1. K2NaZnF6 [Fm-3m]: PBEsol (remark: without LO-TO splitting) ω_max(Γ) 470 cm^-1